Calculated properties

- trigonal BiSb2Te3 (P-3m1), phosphorus incorporated on the tellurium sublattice (P_Te) (next to 3 Sb), substitution level 1/18: r²SCAN+rVV10 (remark: doubtful) substitution energy 0.9 eV
- tetragonal Fe5Co4Pd intermetallic (P4/m), (1 0 1)-oriented surface, 10.4 Å thick film: r²SCAN surface energy 2.5 J/m²
- cubic TiRuCoGe (titanium ruthenium cobalt germanide) (F-43m), (1 1 0)-oriented surface, 6.3 Å thick film: HSE density of states within about 0.2 eV of the Fermi level 0.224 states/eV per atom, spin polarisation near the Fermi level 15.06 %, largest spin moment on one atom 1.641 μB
- MgSc3Ru2 (P4/mmm), (110) surface, 9.1 Å film: DFT-LDA (remark: doubtful) density of states within about 0.2 eV of the Fermi level 0.853 states/eV per atom